DFT results

| compound | symmetry | system | theory | remark | result |
|---|---|---|---|---|---|
| wurtzite GaN | P63mc | Ca on Ga's site next to a vacancy of Ga | HSE06 | Ca_Ga–v_Ga(+2) can rearrange into a lower defect; the host may rearrange around Ca_Ga–v_Ga(+2); Ca_Ga–v_Ga can rearrange into a lower defect; shallow levels aren't counted | highest thermodynamically stable charge state 2 e |
| rutile SnO2 | P42/mnm | Sn vacancy | HSE06 | v_Sn(0) can rearrange into a lower defect; the host may rearrange around v_Sn(0); v_Sn can rearrange into a lower defect; shallow levels aren't counted | highest thermodynamically stable charge state 0 e |
| wurtzite ZnO | P6₃mc | hydrogen interstitial adjacent to copper incorporated on the zinc sublattice (Hᵢ–Cu_Zn) | HSE06 | shallow levels aren't counted | highest thermodynamically stable charge state 1 e; most negative thermodynamically stable charge state 0 e |
| zinc blende GaAs | - | missing arsenic atom adjacent to gallium on the arsenic site (v_As–Ga_As) | HSE06 | Ga_As–v_As can rearrange into a lower defect; shallow levels aren't counted | highest thermodynamically stable charge state 2 e |
| diamond-cubic Ge | Fd-3m | Sn on Ge's site next to interstitial H | HSE06 | shallow levels aren't counted | highest thermodynamically stable charge state 1 e; most negative thermodynamically stable charge state -1 e |
| ferroelectric orthorhombic HfO₂ | - | strontium incorporated on the hafnium sublattice adjacent to silicon incorporated on the hafnium sublattice (Sr_Hf–Si_Hf) | HSE06 | the host may rearrange around Si_Hf–Sr_Hf(0); shallow levels aren't counted | highest thermodynamically stable charge state 0 e |
| w-AlN | - | zinc incorporated on the aluminum sublattice adjacent to germanium incorporated on the aluminum sublattice (Zn_Al–Ge_Al) | HSE06 | shallow levels aren't counted | highest thermodynamically stable charge state 1 e; most negative thermodynamically stable charge state -2 e |
| diamond cubic Si | Fd-3m | sodium interstitial adjacent to platinum on a lattice site (Naᵢ–Pt_Si) | HSE06 | shallow levels aren't counted | highest thermodynamically stable charge state 2 e; most negative thermodynamically stable charge state -1 e |